r2SCAN on r2SCAN+rVV10 geometries predicts that a C atom (in C9H17N2Zr; bonded to 3 H and N; one of 4 alike) of the adsorbed product of the step ZrCp(NMe2)3 → Zr(C5H5)(NMe2)2* + NMe2* on bare, unpassivated (100) TiN (coverage 0.86 per nm²) (remark: the program warned about the relaxation's electronic state; the product may have lower forms) has a C Bader charge (ground state) of 0.27 e and a peak-to-peak variation of the initial-state carbon 1s shift among like atoms of 0.37 eV. rev-vdW-DF2 predicts that the reaction of adsorbed H2O with adsorbed O to give 2 adsorbed OH on Rh(100) (remark: not checked against measurements) has a reaction energy for separately adsorbed reactants and products of -0.34 eV. r²SCAN predicts that the tin-silicon pair (SnZn–SiZn) in ZnO (zinc oxide) (charge +2, Cs symmetry) has a mean Si–O distance (defect Si to 4 O neighbours) of 1.654 Å and a net integrated spin magnetization of 0 μB. HSE gives the gallium-chlorine pair (GaSi–ClC) in 4H-silicon carbide (4H polytype, charge -1, spin 1/2, on the hexagonal site of C and the hexagonal site of Si, about C1 symmetry, nucleus: Ga with 3 C at 1.93 to 1.94 Å and 1 Cl at 2.32 Å, part of the defect, 3.83 Å from the atom with the most spin) a ⁶⁹Ga quadrupolar coupling constant C_Q of 95.3 MHz, an asymmetry parameter of the electric-field-gradient (EFG) tensor of 0.04 and a net spin within the atom's Voronoi cell of 0.000 electrons. r²SCAN predicts that iodine trapped by the iridium vacancy in IrSi (iridium monosilicide) in #62 (remark: not checked against measurements; the lowest interstitial has a host atom off its site, which may take a high barrier to reach; the small cell strains the interstitial, raising its energy) has a common logarithm of the vacancy content per matrix atom that puts half of the I in I–vacancy complexes at 100 °C of -28.0, a common logarithm of the vacancy content per matrix atom that puts half of the I in I–vacancy complexes at 400 °C of -15.5 and a common logarithm of the vacancy content per matrix atom that puts half of the I in I–vacancy complexes at 800 °C of -9.7. r2SCAN on HSE06 geometries gives the nitrogen-hafnium pair (NO–HfLa) in hexagonal lanthana (charge +1, spin 1/2, on the O site with 6 La at a mean 2.73 Å, about C1 symmetry, nucleus: La with 6 O at 2.35 to 2.75 Å and 1 N at 2.82 Å, 2.82 Å from the atom with the most spin) (remark: this charge is never the stable one) a net spin within the atom's Voronoi cell of 0.013 electrons. r²SCAN predicts that S_Sb substitutional defect at a 30° Shockley partial with Sb core in GaSb (gallium antimonide) in #216 (Burgers vector 1/6⟨112⟩, line along ⟨110⟩, glide plane (111), core structure: glide set, with its core atoms paired along the line, one defect per 17.3 Å of line) (remark: this method missed its lab check in Si; includes the potential of a charged line, which depends on the cell) has a defect–dislocation interaction energy at E_F = E_g/2 above the VBM, attraction counted as positive, charge -1 at the core and +1 in bulk of 0.79 eV. HSE06 (relaxed in HSE06) gives Cl on O's site in amorphous InGaZnO4 (cooled at 270 K/ps) (mean over sites) (remark: a learned potential made the glass; not checked against measurements) a Fermi level, counted upwards from the conduction band minimum, at which the ion takes two electrons and parts into a neutral O vacancy and a distant ion (charge +1) of 0.38 eV.